Calculated properties

Hf₂TiN₂ (hafnium titanium nitride) (R3̄m) was studied in PBEsol+DMFT, where its largest lasting moment of a d shell in the paramagnet equals 0.064 μB, its largest instantaneous moment of a d shell equals 1.406 μB and its mass enhancement of the quasiparticles equals 1.051. B19 TiPt (Pmma) (+4.5% uniaxial strain along [001]) was studied in PBEsol+DMFT, where its largest lasting moment of a d shell in the paramagnet equals 0.195 μB, its largest instantaneous moment of a d shell equals 1.616 μB and its mass enhancement of the quasiparticles equals 1.197. Within PBEsol+DMFT, MgLaCo2P2 (P-3m1) is found to have a largest lasting moment of a d shell in the paramagnet of 0.178 μB, a largest instantaneous moment of a d shell of 1.351 μB and a mass enhancement of the quasiparticles of 1.291. intermetallic Hf₃Rh₂Pt (P4/mmm) was studied in PBEsol+DMFT, where its largest lasting moment of a d shell in the paramagnet equals 0.088 μB, its largest instantaneous moment of a d shell equals 1.226 μB and its mass enhancement of the quasiparticles equals 1.044. intermetallic WMoIrAl (F4̄3m) was studied in PBEsol+DMFT, where its largest lasting moment of a d shell in the paramagnet equals 0.078 μB, its largest instantaneous moment of a d shell equals 1.652 μB and its mass enhancement of the quasiparticles equals 1.044. Within PBEsol+DMFT, BeLiVO₄ (beryllium lithium vanadium oxide) (I4̄) is found to have a largest lasting moment of a d shell in the paramagnet of 0.000 μB and a largest instantaneous moment of a d shell of 1.463 μB. ZrNi₂P₂ (zirconium nickel phosphide) (I4/mmm) (+1% equibiaxial strain in (100)) was studied in PBEsol+DMFT, where its largest lasting moment of a d shell in the paramagnet equals 0.022 μB, its largest instantaneous moment of a d shell equals 0.954 μB and its mass enhancement of the quasiparticles equals 1.081. tetragonal copper nitroprusside (C₅CuFeN₆O) was studied in PBEsol+DMFT, where its largest lasting moment of a d shell in the paramagnet equals 0.776 μB and its largest instantaneous moment of a d shell equals 1.518 μB. Within PBEsol+DMFT, LaNbS₄ (lanthanum niobium sulfide) (C2/c) is found to have a largest lasting moment of a d shell in the paramagnet of 0.000 μB and a largest instantaneous moment of a d shell of 1.630 μB. LiZrRuAs (lithium zirconium ruthenium arsenide) (F4̄3m) was studied in PBEsol+DMFT, where its largest lasting moment of a d shell in the paramagnet equals 0.041 μB and its largest instantaneous moment of a d shell equals 1.446 μB. NbZrCGe (P-6m2) was studied in PBEsol+DMFT, where its largest lasting moment of a d shell in the paramagnet equals 0.119 μB, its largest instantaneous moment of a d shell equals 1.699 μB and its mass enhancement of the quasiparticles equals 1.050. Within PBEsol+DMFT, intermetallic Mg₃Ir₂RhAl₃ (P6̄2m) is found to have a largest lasting moment of a d shell in the paramagnet of 0.023 μB, a largest instantaneous moment of a d shell of 1.062 μB and a mass enhancement of the quasiparticles of 1.010.